Computed values

compound & symmetry & system & theory & electronic DOS in a window of about ±0.2 eV centered on the Fermi energy [states/eV per atom] \\
\hline
AuCuSb & Pmm2, no. 25 & -1.5% biaxial strain in the (001) plane, other dimensions held & PBEsol+D3(BJ) & 0.354 \\